DFT results

According to RPBE, Ta2O5 (tantala) (Cmmm, orthorhombic) (+3% [001] uniaxial strain, lateral dimensions fixed) has a strain energy of 24.45 meV/atom and an applied uniaxial stress (σ > 0 for tension) of 17.60 GPa.
At the LDA level, MgSnCSe (R3m) (-0.8% uniaxial strain along [11-20]) shows a strain energy of 0.265 meV/atom and an applied uniaxial stress (σ > 0 for tension) of -0.515 GPa.
According to r²SCAN, CoPt3Ge4 (Pm) (+1.5% biaxial strain in the (001) plane) has a strain energy of 5.589 meV/atom and an average in-plane stress (σxx + σyy)/2 (tensile > 0) of 3.834 GPa.
At the r²SCAN level, GaB5As6 (Pmm2, orthorhombic) (-1% strain applied along the [001] axis) shows a strain energy of 1.059 meV/atom and an applied uniaxial stress (σ > 0 for tension) of -2.169 GPa.
According to PET-OMat-S+D3(BJ) (machine-learned potential), MoSeTe (P3m1) (+0.75% biaxial strain in the (0001) plane) has a strain energy of 1.353 meV/atom and an average in-plane stress (σxx + σyy)/2 (tensile > 0) of 1.292 GPa.
According to r²SCAN, Al (aluminum) ((001) in-plane biaxial strain of +2%, no out-of-plane cell relaxation) (remark: doubtful) has a strain energy of 9.021 meV/atom.
According to rigid-ion Morse (force field), ZnSiO3 (zinc metasilicate) (R32, rhombohedral) (-2% strain applied along the [0001] axis) has a strain energy of 4.823 meV/atom and an applied uniaxial stress (σ > 0 for tension) of -8.628 GPa.
According to PBE, Na2BaMgPNO8 (P3) (+1.2% uniaxial strain along [11-20]) has a strain energy of 0.498 meV/atom and an applied uniaxial stress (σ > 0 for tension) of 1.264 GPa.
At the PET-MAD-S 1.6+D3(BJ) (machine-learned potential) level, InP (indium phosphide) (+2% [111] uniaxial strain, lateral dimensions fixed) shows a strain energy of 3.823 meV/atom and an applied uniaxial stress (σ > 0 for tension) of 2.368 GPa.
At the PET-MAD-S 1.6+D3(BJ) (machine-learned potential) level, 3C-SiC (F-43m) (+2% biaxial strain in the (001) plane) shows a strain energy of 9.772 meV/atom and an average in-plane stress (σxx + σyy)/2 (tensile > 0) of 7.486 GPa.
At the LDA level, In5Bi3 (I4/mcm) (-3% uniaxial strain along [110], other dimensions held) (remark: doubtful) shows a strain energy of 6.810 meV/atom.
According to PBEsol+D3(BJ), GeSiO4 (C2221, orthorhombic) (+1% (001) biaxial strain) has a strain energy of 0.072 meV/atom and an average in-plane stress (σxx + σyy)/2 (tensile > 0) of 0.531 GPa.
At the GFN1-xTB (tight binding) level, Pt (platinum) (-0.5% (001) biaxial strain) shows a strain energy of 0.027 meV/atom and an average in-plane stress (σxx + σyy)/2 (tensile > 0) of -0.081 GPa.
At the PBE+D3(BJ) level, matlockite-type bismuth chloride oxide (-1% strain applied along the [001] axis) shows a strain energy of 0.362 meV/atom and an applied uniaxial stress (σ > 0 for tension) of -0.431 GPa.
At the PBEsol level, Cs2HfI6 (cesium hafnium iodide) (Fm-3m, cubic) (+1% (110) biaxial strain) shows a strain energy of 0.579 meV/atom and an average in-plane stress (σxx + σyy)/2 (tensile > 0) of 0.211 GPa.
According to LDA, Ta2NiS5 (tantalum nickel sulfide) (Cmcm, orthorhombic) (+0.5% (010) biaxial strain) has a strain energy of 0.569 meV/atom and an average in-plane stress (σxx + σyy)/2 (tensile > 0) of 1.015 GPa.